Calculations on Ca$_4$Ga$_8$Ge$_3$Sn (space group I4/mmm) with r2SCAN meta-GGA (remark: doubtful: the cell and its end members may not have kept one structure) yield an energy of mixing from CaGa2Sn and CaGa2Ge in the P4/mmm structure of 0.837 meV/atom.